Within MACE-MPA-0 (machine-learned potential), the point defect Sn_Au (q = 0) (site 2 of 3) in Au5 Sn1 Y6 in No. 65 (vs. pure elements, 36 atoms/cell) is found to have a formation energy E_f of 0.54 eV.
zirconium monogermanide(010) surface in No. 63 (film 20.1 angstroms in thickness) was studied in r2SCAN, where its electron work function equals 3.39 eV.
The point defect V_Mg (q = 0) in Mg2 Pd1 Zn5 in No. 139 (32-atom simulation cell) was studied in HSE06, where its electronic density of states near the Fermi level (within about 0.4 eV) equals 0.257 states/eV per atom.
Within PET-OMAD-S (machine-learned potential), the point defect Zn_Ag (site 1 of 2) in Ag3 Sn1 in No. 139 (1/24 substitution) is found to have a substitutional energy of 0.13 eV.
Within GAM, the (100) surface of ZrInTe in I4/mmm (4.0 Å film) is found to have an electron work function of 4.00 eV.
Within HSE06, CaAl2Se4 in I422 is found to have a CBM effective mass of 0.22 m0.
The point defect Ga_Pt in L10 CoPt in No. 123 (1/16 substitution) was studied in PBEsol, where its substitutional energy equals -0.44 eV.
A (001)-oriented surface of potassium hexabromoiridate(IV) in No. 12 (film 17.8 angstroms in thickness) was studied in r2SCAN, where its electron work function equals 5.93 eV.
Ba2 Hg1 P1 Sb1(010) surface in No. 11 (film 11.7 angstroms in thickness) was studied in HISS+SOC, where its CBM depth below vacuum equals 2.90 eV.
Within HSE06, Co1 Rh4 in No. 12 is found to have a total magnetic moment per atom of 0.55 μB/atom.
The point defect Sc_Ta in C2 Mo2 Nb1 Ta1 in No. 156 (1/4 substitution) was studied in TM (remark: doubtful: it includes the strain energy of another functional's geometry), where its substitutional energy equals 0.18 eV.
Within MACE-MPA-0 (machine-learned potential), Al2 Ni1 Y1 in No. 63 is found to have an isotropic shear modulus μ (Hill approximation) of 54.11 GPa, a Hill-averaged Young's modulus of 132.9 GPa, a ν_VRH of 0.228, an isotropic aggregate VP of 5.725 km/s, a S-wave velocity of the polycrystalline material of 3.397 km/s and a Debye temperature (elastic) of 428.6 K.